Calculated properties

film of Si2CN4(100) (Aea2) on Pd(111) (Fm-3m) by r2SCAN+rVV10 (remark: this method missed its lab check) -> film electronic permittivity (out-of-plane) 2.89
film of HfO2(110) (Fm-3m) (distorted by relaxation) on TiC(100) (Fm-3m) by r2SCAN+rVV10 (remark: this method missed its lab check) -> film electronic permittivity (out-of-plane) 4.93
film of BaZrO3(100) (Pm-3m) on VN(100) (Fm-3m) by r2SCAN+rVV10 (remark: carriers leaked into the film; this method missed its lab check) -> film electronic permittivity (out-of-plane) 4.53
P21/c HfO2(10-1) on Pm-3m NiAl(110) by r2SCAN+rVV10 (remark: this method missed its lab check) -> film electronic permittivity (out-of-plane) 4.43
film of HfO2(100) (P42/nmc) (distorted by relaxation) on 1L InSe by r2SCAN+rVV10 (remark: this method missed its lab check) -> film electronic permittivity (out-of-plane) 4.88
film of SrHfO3(010) (Pnma) on WN(10-12) (P-6m2) by r2SCAN+rVV10 (remark: this method missed its lab check) -> film electronic permittivity (out-of-plane) 4.09
film of ZrO2(111) (Fm-3m) (distorted by relaxation) on Pt(111) (Fm-3m), which rearranged by r2SCAN+rVV10 (remark: this method missed its lab check) -> film electronic permittivity (out-of-plane) 5.11
film of TeO2(101) (P41212) on Ti(10-10) (P63/mmc), which rearranged by r2SCAN+rVV10 (remark: this method missed its lab check) -> film electronic permittivity (out-of-plane) 5.25